We ran DFT-HSE06 on Ge1 Sc6 Se2 Te3 (C2/m) and found that its calculated band gap is 0.00 eV.

We ran rVV10 on C$_{20}$H$_{16}$Cl$_{4}$Cu$_{4}$As$_{4}$ (P$\bar{1}$) and found that its calculated band gap is 1.45 eV.

When Hf1 N3 W2 (P2$_{1}$/m) is calculated with DFT-HSE06, the calculated band gap is 0.00 eV.

When Br5 Cl1 Ge1 Rb2 (I4mm) ((001) biaxial strain, ε = +2.4%) is calculated with MGGAC, the calculated band gap is 2.05 eV.

We ran revPBE0 on Ir4Sb4TeS3 (R3) and found that its calculated band gap is 2.55 eV.

When C$_{34}$H$_{20}$F$_{4}$O$_{2}$ (P$\bar{1}$) (6 GPa) is calculated with HISS, the calculated band gap is 1.58 eV.

When Ta4Mo3W (P4/mmm) (on the lattice of Ta4Nb3W) is calculated with r2SCAN-L, the calculated band gap is 0.00 eV.

We ran TASK on Hg2SnGeP4 (I-4) and found that its calculated band gap is 0.69 eV.

When Al4 Pd5 Y1 (P4/mmm) (at the lattice parameters of ScPd$_{5}$Al$_{4}$) is calculated with DFT (LDA), the calculated band gap is 0.00 eV.

We ran DFT-r2SCAN on Ba3 O8 Sr1 V2 (Amm2) (remark: doubtful) and found that its calculated band gap is 0.00 eV.

We ran DFT-r2SCAN on Cu1 La3 N3 (P4/mmm) and found that its calculated band gap is 0.00 eV.

We ran DFT (LDA) on Ga1 Se5 Sr1 Ta1 (C2/c) and found that its calculated band gap is 0.00 eV.

When Ag1 Al1 Mg2 S4 (I$\bar{4}$) is calculated with DFT-HSE06, the calculated band gap is 3.48 eV.

We ran TM on Ga1 Zr1 (Cmcm) (at the lattice parameters of ZrSi) and found that its calculated band gap is 0.00 eV.

When Al2 As1 Ga2 N3 (P3m1) is calculated with DFT-HSE06, the calculated band gap is 0.00 eV.

We ran TASK on Mo2 S1 Te7 V2 (P3m1) (+1% strain applied along the [0001] axis) and found that its calculated band gap is 0.00 eV.

When As1 La4 S7 (P$\bar{4}$m2) is calculated with DFT-HSE06, the calculated band gap is 0.00 eV.

We ran GLLB-SC on Cd3BeS2Te2 (Pm) (+0.75% biaxial strain in the (001) plane) and found that its calculated band gap is 1.10 eV.

When Mo3ReS6Te2 (Imm2) (-1.5% biaxial strain in the (010) plane) is calculated with r2SCAN+D3(BJ), the calculated band gap is 0.00 eV.

We ran DFT (LDA) on S2 Se2 Te1 Zn5 (P$\bar{1}$) and found that its calculated band gap is 0.00 eV.

When Hf1 Mg2 Pb1 (P4/mmm) (+4.5% shear, axes [100] and [001]) is calculated with HISS, the calculated band gap is 0.00 eV.

When Ba3As2P (P-62m) is calculated with DFT-r2SCAN, the calculated band gap is 0.62 eV.

We ran r2SCAN-L on Be2 Hg2 Se1 Te3 (P3m1) ((10$\bar{1}$0) biaxial strain, ε = +2.4%) and found that its calculated band gap is 0.00 eV.

When As4 Ga1 In2 Sb1 (I$\bar{4}$2m) (at the lattice parameters of In$_{2}$GaAlAs$_{4}$) is calculated with DFT-PBEsol, the calculated band gap is 0.00 eV.